According to r2SCAN meta-GGA, a Zn atom (bonded to 5 O; to 4 O without the defect; 3.70 Å from the defect) at an O vacancy (charge +2; the missing O was bonded to 1 In, 1 Ga and 2 Zn; nearest metals Zn at 1.6 Å, In at 2.3 Å, Zn at 2.3 Å, Ga at 2.7 Å and In at 3.4 Å) in a-InGaZnO4 obtained at a quenching rate of 270 K ps⁻¹ (remark: not checked against measurements; a learned potential made the glass; without the cell's charged background, about 0.2 eV higher per unit of positive charge; with the core hole its sign may differ) has an initial-state zinc 1s core-electron binding energy minus its mean value in the film without defects of -0.15 eV and an initial-state ΔBE(Zn 1s) vs. the same atom without the defect of 0.07 eV.